{"formula": "bare (010) β-Ga2O3", "case": "surface Ga atom (bonded to 3 O, and to Cl of the adsorbate; 0.3 Å below the adsorbate-free surface's top heavy atom) beside reacted MoO2Cl2 (split into ClMoO2 (on Ga and O) and Cl (on Ga)), surface concentration Γ = 0.73 nm⁻²", "xc": "HSE06 ΔSCF on r²SCAN+rVV10 geometries", "remark": "its lab check passed, but had no case like this; the surface is metastable, as it has a lower form; other products may be lower", "core-level Ga 2p3/2 binding-energy shift (relative to the substrate's own line) [eV]": 0.15}